Task: estimate the DFT-PBEsol result for Cs₂HgSnSe₄ (I-4).
Answer: average volume per atom 35.2 Å³ per atom

Task: estimate the r²SCAN+SOC result for MgCu2Zn3 (P6/mmm).
Answer: average volume per atom 14.7 Å³ per atom